{"compound": "K₄InBr₅(001)", "space_group": "I4/m, #87", "system": "9.8-Å-thick slab", "method": "HISS", "theoretical smallest direct gap [eV]": 4.205}
{"compound": "ordered AlP₀.₄As₀.₂Sb₀.₄", "space_group": "Cm, #8", "system": "neutral phosphorus-on-aluminum antisite defect (P_{Al}) (next to 1 P and 3 Sb), pure-element reservoirs, 30-atom supercell", "method": "PBEsol", "formation energy [eV]": 1.74}
{"compound": "Ag₅F₆(010)", "space_group": "C2/m, #12", "system": "9.7-Å-thick slab", "method": "HSE06", "remark": "doubtful: it includes the strain energy of another functional's geometry", "surface energy [J/m2]": 0.49}
{"compound": "Sr2Mn2OSe2F2", "space_group": "I4/mmm", "system": "S substituting for Se, 1 in 8", "method": "PBEsol", "substitution energy [eV]": -0.25}
{"compound": "B8 AlP", "system": "niobium substitutional on aluminum (Nb_{Al}), 1 of 24 replaced", "method": "PBEsol", "density of states within about 0.4 eV of the Fermi level [states/eV per atom]": 0.234}
{"compound": "Zr₃NbTe₈", "space_group": "R3̄m, #166", "system": "aluminum substitutional on niobium (Al_{Nb}), 1 of 4 replaced", "method": "rVV10", "substitution energy [eV]": 0.62}
{"compound": "Y4BiAs2Se", "space_group": "P2/m", "system": "Ta substituting for Y (next to 3 As, 2 Bi and 1 Se), 1 in 16", "method": "HSE06", "substitution energy [eV]": 3.90}
{"compound": "ZnSiO₃(010)", "space_group": "Pnc2, #30", "system": "14.4-Å-thick slab", "method": "r2SCAN+D3(BJ)-ATM", "theoretical band gap [eV]": 3.53}
{"compound": "ordered Cd₀.₂Hg₀.₈Se₀.₆Te₀.₄", "space_group": "Cm, #8", "system": "neutral tellurium-on-selenium antisite defect (Te_{Se}) (site 2 of 3), pure-element reservoirs, 30-atom supercell", "method": "BLYP", "formation energy [eV]": 0.19}
{"compound": "Al₂MoO₆(001)", "space_group": "P4₂/mnm, #136", "system": "12.9-Å-thick slab", "method": "WC", "electron affinity [eV]": 3.89}
{"compound": "Fr2NaAsBr6", "space_group": "Fm-3m", "system": "neutral Fr vacancy, 40-atom cell", "method": "LDA", "remark": "doubtful", "net spin moment of the cell [μB]": 0.001, "largest spin moment on one atom [μB]": 0.000}
{"compound": "Hf2Ir2CoNiAl2", "space_group": "P-4m2", "system": "Pt substituting for Ir (site 1 of 2), 1 in 8", "method": "optPBE-vdW", "remark": "doubtful", "net spin moment of the cell [μB]": 4.649}
{"compound": "CrRh₂", "space_group": "Cmcm, #63", "method": "r2SCAN+rVV10", "remark": "doubtful: it includes the strain energy of another functional's geometry", "formation energy [eV/atom]": 0.01}
{"compound": "Cs₂NaTiBr₆", "system": "(110) film, thickness ≈ 8 Å", "method": "PBEsol+DMFT", "largest lasting moment of a d shell in the paramagnet [μB]": 1.018, "largest instantaneous moment of a d shell [μB]": 1.441}
{"compound": "CaIrO₃", "space_group": "P6₃22, #182", "system": "chromium substitutional on iridium (Cr_{Ir}), 1 of 6 replaced", "method": "PBEsol", "remark": "doubtful", "substitution energy [eV]": -3.97}
{"compound": "Hf₂Si", "space_group": "I4/mcm, #140", "system": "cobalt substitutional on hafnium (Co_{Hf}), 1 of 16 replaced", "method": "PBEsol", "substitution energy [eV]": 2.15}